| Compound | Symmetry | System | Method | Remark | ΔE_sub [eV] |
|---|---|---|---|---|---|
| Ca2Al2O5 (C2A) | Ima2 | Ag-for-Ca substitution, 1/8 substitution | SCAN+rVV10 | doubtful: it includes the strain energy of another functional's geometry | 7.29 |